Calculated properties

hydroxylated monoclinic HfO2(-111), with 2.3 terminal OH and 2.3 bridging OH per nm², C atom (in CH3O3S; bonded to 3 H and S) of reacted MeSO3H (split into CH3O3S (on Hf) and H (on O)), coverage 0.76 per nm²
functional: r2SCAN ΔSCF on r2SCAN+rVV10 geometries
remark: not checked against measurements; other products may be lower
C 1s core-level shift (CLS) referenced to C with 3 H and one S as bonded neighbors in the free methanesulfonic acid molecule: -1.45 eV
initial-state part of the C 1s shift (relative to C bonded to 3 H and S in gaseous MeSO3H): -0.34 eV
final-state (screening) part of the C 1s shift (relative to C bonded to 3 H and S in gaseous MeSO3H): -1.11 eV

(101)-oriented α-cristobalite SiO2 with a single-silanol surface concentration of 4.9 × 10¹⁴ cm⁻², C atom (in a molecule with no bond to the surface; bonded to H, 2 C and Hf; one of 8 alike) of intact adsorbed Hf(MeCp)2Me(OMe), coverage 0.61 per nm²
functional: HSE06 ΔSCF on r2SCAN+rVV10 geometries
remark: not checked against measurements
core-level C 1s binding-energy shift (relative to C bonded to H, 2 C and Hf in gaseous Hf(MeCp)2Me(OMe), 1.41, 1.42 and 2.50 Å from its heavy neighbours): 0.13 eV

Mo(110)-(2×1) with 0.5 ML of O in threefold hollow sites, C atom (bonded to 3 H and C; one of 3 alike) of intact adsorbed tBuCOOH, coverage 0.89 per nm²
functional: r2SCAN ΔSCF on r2SCAN+rVV10 geometries
remark: not checked against measurements; the hole is probably overscreened in this small cell; a charge-transfer final state, so the main line may lie higher
core-level C 1s binding-energy shift (relative to C bonded to 3 H and C in gaseous tBuCOOH, after adding the adsorbate-free surface's work function): 0.03 eV
final-state (screening) part of the C 1s shift (relative to C bonded to 3 H and C in gaseous tBuCOOH, after adding the adsorbate-free surface's work function): -0.88 eV

α-Al2O3 (0001) (hydroxylated, bridging OH: 15.3 nm⁻²), C atom (in C13H17HfO; bonded to H, 2 C and Hf; C-C 1.41 to 1.42 Å, C-Hf 2.55 Å; one of 4 alike) of the adsorbed product of the step O-H* + Hf(MeCp)2Me(OMe) → O-Hf(MeCp)2(OMe)* + CH4, coverage 0.73 per nm²
functional: HSE06 ΔSCF on r2SCAN+rVV10 geometries
remark: not checked against measurements; the product may have lower forms
core-level C 1s binding-energy shift (relative to C bonded to H, 2 C and Hf in gaseous Hf(MeCp)2Me(OMe), 1.42, 1.42 and 2.50 Å from its heavy neighbours): -1.63 eV

Ru(0001) with 1 ML of H in fcc sites, C atom (in CH3O; bonded to 3 H and O) of reacted HCHO (turned into CH3O (with H from the slab, on Ru)), coverage 0.99 per nm²
functional: r2SCAN ΔSCF on r2SCAN+rVV10 geometries
remark: not checked against measurements; other products may be lower
C 1s binding energy plus the adsorbate-free surface's work function, minus the 1s binding energy of C bonded to 2 H and O in gaseous HCHO: -3.63 eV
initial-state part of the C 1s shift (relative to C bonded to 2 H and O in gaseous HCHO, after adding the adsorbate-free surface's work function): -0.47 eV
final-state (screening) part of the C 1s shift (relative to C bonded to 2 H and O in gaseous HCHO, after adding the adsorbate-free surface's work function): -3.16 eV

2×1-reconstructed Si(100) slab with both atoms of every dimer singly H-terminated, C atom (in C2H4O2; bonded to 2 O and C, and to Si of the surface) of reacted acetic acid (inserted into a surface Si-Si bond), coverage 0.85 per nm²
functional: PBEsol ΔSCF on r2SCAN+rVV10 geometries
remark: not checked against measurements; other products may be lower
C 1s core-level shift with respect to C bound to 2 O and another C in gaseous AcOH: -3.16 eV